First-principles data

PET-OMat-S (machine-learned potential) run on AsBiNi2 (P-6m2) finished: second-order elastic constant C44 = 28.66 GPa, polycrystalline Poisson's ratio ν (Hill average) = 0.379, isotropic aggregate V_P = 3.843 km s⁻¹, transverse wave speed c_T in a polycrystalline solid = 1.696 km s⁻¹, elastic Debye temperature θ_D = 221.4 K
SevenNet-0 (machine-learned potential) run on ordered Hg0.2Zn0.8S (R3m) finished: second-order elastic constant C44 = 21.87 GPa